First-principles data

K₄TlInCl₆ in C2/m, no. 12 (+1.5% biaxial strain in the (010) plane, other dimensions held) was studied in LDA, where its calculated smallest direct gap equals 3.358 eV.
Na₄GaCl₅ in C2/m, no. 12 (+2% biaxial strain in the (001) plane) was studied in GGA-PBEsol, where its calculated smallest direct gap equals 3.747 eV.
Within HSE03, RbCN5O2 in Cc is found to have a calculated smallest direct gap of 4.120 eV.
Ga₂AlPS₃ in Cm, no. 8 was studied in r²SCAN, where its calculated smallest direct gap equals 1.568 eV.